Crystal; Case; Method; Remark; Result
gaseous SiHClBrI; name: bromochloroiodosilane; ωB97M-V//ωB97X-D3(BJ); -; "vertical ionization energy 9.99 eV; adiabatic ionization energy 9.72 eV"
gaseous NClBr; name: bromochloronitrogen; B2GP-PLYP-D3(BJ)//ωB97X-D3(BJ); not checked against measurements; "vertical ionization energy 9.86 eV; adiabatic ionization energy 9.73 eV; vertical electron affinity 1.70 eV; adiabatic electron affinity (the anion is in loosely held pieces) 2.29 eV; anion vertical detachment energy (the anion is in loosely held pieces) 3.67 eV"
gaseous i-C4H10; name: isobutane; B2GP-PLYP-D3(BJ)//ωB97X-D3(BJ); -; "vertical ionization energy 11.48 eV; adiabatic ionization energy 10.25 eV"
gaseous GeH3(NHMe); name: (methylamino)germane; r2SCAN-D4//ωB97X-D3(BJ); not checked against measurements; "vertical ionization energy 8.67 eV; adiabatic ionization energy 8.03 eV"